1. Bi2InSbS2Te4 [Pm]: LDA (remark: doubtful: the gap is so narrow that the bands may be inverted) hole mass (harmonic mean over directions) 0.187 m_e
2. TiBiAlRuO6 [R3]: PBE (remark: doubtful) hole mass (harmonic mean over directions) 7.090 m_e
3. Sr2CaAsBr3 [P4/mmm]: PBEsol hole mass (harmonic mean over directions) 0.324 m_e, shear modulus (Hill average) 21.26 GPa, Young's modulus (Hill average) 52.80 GPa, highest zone-centre vibration of the computed cell 164.3 cm⁻¹, energy of mixing from Ca3AsBr3 and Sr3AsBr3 in the Pm-3m structure 15.66 meV/atom, Poisson's ratio (Hill average) 0.242
4. CrPS4 [C2/m], freestanding sheet, 2 monolayers: rev-vdW-DF2 hole mass (harmonic mean over directions) 1.026 m_e, largest spin moment on one atom 2.777 μB